| Crystal | Space group | Method | Remark | Result |
|---|---|---|---|---|
| ScLuSrO4 | Cmc2_1, #36 | DFT-r2SCAN | - | formation energy per atom -3.60 eV per atom |
| AgLi | Pmmn, #59 | DFT-r2SCAN | - | formation energy per atom -0.14 eV per atom |
| CuPrBaTe3 | Cmcm, #63 | DFT-PBE | - | volume per atom 33.4 Å3/atom |
| AuNa2RbO2 | Pnnm, #58 | DFT-r2SCAN | - | calculated minimum vertical gap between the valence and conduction bands 2.61 eV |
| Rb2SrO4He | I-42d, #122 | DFT-r2SCAN | - | net spin moment 0.00 μB/atom |
| CrAlSe3 | P-3m1, #164 | r2SCAN+rVV10 | the magnetic order is undecided | net spin moment 0.60 μB/atom |
| SnHgNa2Se4 | Pmn2_1, #31 | DFT-HSE06 | - | calculated band gap 1.65 eV |
| SrNi4O5 | R-3m | DFT-r2SCAN | - | volumetric mass density 6.52 g/cc; energy relative to competing phases 144 meV atom⁻¹; cohesive energy Ec 4.85 eV per atom |
| VCrO3F | Amm2, #38 | PBE+U | - | volumetric mass density 4.32 g/cc |
| HgAlC2O6 | R-3, #148 | DFT-r2SCAN | - | formation energy per atom -1.63 eV per atom |
| HeCs2SiF6 | Immm | r2SCAN0 | - | calculated minimum vertical gap between the valence and conduction bands 10.26 eV; volumetric mass density 3.52 g/cc; energy relative to competing phases 53 meV atom⁻¹ |
| GaNi3Mg2O8 | R3m, #160 | DFT-r2SCAN | - | largest atomic magnetic moment 0.84 μB; saturation magnetic polarisation Js 0.25 T; E(lowest non-FM order) − E(FM) 5 meV per magnetic atom |